{"formula": "tetragonal BaO2", "sg": "I4/mmm", "xc": "r2SCAN", "bulk modulus [GPa]": 77, "shear modulus [GPa]": 40, "modulus of elasticity in tension [GPa]": 102, "measured": "bulk modulus 105 GPa"}
{"formula": "Si2BON3", "sg": "R32", "xc": "r2SCAN", "bulk modulus [GPa]": 205, "shear modulus [GPa]": 82, "modulus of elasticity in tension [GPa]": 218}